| Compound | System | Functional | Remark | Minimum nonbonded H(ads)···In(surf) distance [angstrom] | Largest change in Si–C bond distance upon adsorption [angstrom] |
|---|---|---|---|---|---|
| SiMe4 adsorbed on bare In0.5Ga0.5As(110) | intact molecule, surface coverage 0.69 nm^-2 | r2SCAN+rVV10 | the alloy is an ordered stand-in | 2.68 | 0.014 |